Crystal; Symmetry; Functional; Bulk modulus [GPa]
Mg2CdSe3; C2/m; r2SCAN+rVV10; 70
O4WZn2; C2/c, #15; r2SCAN+U+rVV10; 97